Computed values

Formula & Case & Theory & Maximum local spin moment [μB] \\
\hline
cesium chromium fluoride Cs$_2$CrF$_6$ & (110) slab, ~13 Å thick & GGA-PBEsol & 1.753 \\